{"formula": "NpHgNaCl6", "sg": "P312, #149", "xc": "HSE06", "calculated direct band gap [eV]": 1.07}
{"formula": "LaGaSb2", "sg": "C2221", "xc": "r2SCAN+rVV10", "unscreened plasma energy of the conduction electrons [eV]": 3.16, "minimum Drude plasma frequency over polarization directions [eV]": 0.87, "lowest plasmon energy [eV]": 14.28, "opaque-surface solar absorptance α_sol [%]": 48, "visible light transmission (VLT) through a 10 nm film [%]": 25, "spectral width of the hyperbolic regime [eV]": 0.28}
{"formula": "YCaLiS3", "sg": "C2/m, #12", "xc": "r2SCAN", "effective mass of holes at an angle of 13° to [101] [m0]": 0.48, "effective mass of holes at an angle of 26° to [10−1] [m0]": 2.2, "effective mass of holes in the b direction [m0]": 4.7}
{"formula": "PtBaF6", "sg": "R-3, #148", "xc": "HSE06", "calculated direct band gap [eV]": 4.95, "calculated band-gap energy (incl. SOC) [eV]": 4.65, "calculated smallest direct gap including spin–orbit coupling (SOC) [eV]": 4.75}